First-principles data

When a pair made of F incorporated on the O sublattice and F incorporated on the O sublattice in alpha-quartz germania in P3121, #152 (charge +1, spin 1/2, about C1 symmetry, nucleus: Ge with 3 O at 1.73 to 2.08 Å, part of the defect and with the most spin) is calculated with PBEsol on HSE06 geometries (remark: this charge is never the stable one), the ⁷³Ge NQCC (eQV_zz/h) is -75.0 MHz and the Voronoi spin population of the atom is 0.457 electrons.